First-principles data

Calculations on α-bismuth tetratitanate with r2SCAN yield a vibrational free energy at 50 K of 65 meV atom⁻¹, a vibrational free energy at 100 K of 63 meV atom⁻¹, a vibrational free energy at 200 K of 53 meV atom⁻¹, a vibrational free energy at 298 K of 35 meV atom⁻¹, a vibrational free energy at 600 K of -55 meV atom⁻¹ and a vibrational free energy at 1000 K of -230 meV atom⁻¹. Calculations on LiBaPO4 [P31c] with r2SCAN yield a vibrational free energy at 50 K of 82 meV atom⁻¹, a vibrational free energy at 100 K of 80 meV atom⁻¹, a vibrational free energy at 200 K of 69 meV atom⁻¹, a vibrational free energy at 298 K of 52 meV atom⁻¹, a vibrational free energy at 600 K of -34 meV atom⁻¹ and a vibrational free energy at 1000 K of -200 meV atom⁻¹. With r2SCAN, we obtain for MgB9N [R-3m] a vibrational free energy at 50 K of 129 meV atom⁻¹, a vibrational free energy at 100 K of 128 meV atom⁻¹, a vibrational free energy at 200 K of 126 meV atom⁻¹, a vibrational free energy at 298 K of 120 meV atom⁻¹, a vibrational free energy at 600 K of 80 meV atom⁻¹ and a vibrational free energy at 1000 K of -20 meV atom⁻¹. Calculations on rhombohedral MnK4Br6 [R-3c] with r2SCAN+U+rVV10 yield a vibrational free energy at 50 K of 17 meV atom⁻¹, a vibrational free energy at 100 K of 10 meV atom⁻¹, a vibrational free energy at 200 K of -20 meV atom⁻¹, a vibrational free energy at 298 K of -62 meV atom⁻¹, a vibrational free energy at 600 K of -235 meV atom⁻¹ and a vibrational free energy at 1000 K of -524 meV atom⁻¹.